First-principles data

ZrPdSb (Pnma), neutral Zr-on-Pd antisite, 24-atom cell, from the pure elements by PET-MAD-S 1.6 (machine-learned potential) → defect formation enthalpy ΔH_f 1.27 eV
SrCa3Hf4O12 (Pm), S substituting for O (site 4 of 8), 1 in 24 by HSE06 → lattice parameter a 5.657 Å, b-axis length 8.267 Å, cell parameter along the c axis 5.728 Å, avg. dopant–NN distance (4 neighbors) 2.558 Å, atomic volume change ΔΩ/Ω_0 3.300 %
Rh2AgSn4(10-11) (No. 166), 3.6 Å film by PBEsol → specific surface energy 0.92 J/m^2
Mg6BiSbN (F-43m) by PET-MAD-S 1.6 (machine-learned potential) → S-wave velocity of the polycrystalline material 2.179 km/s, Debye temperature (elastic) 268.3 K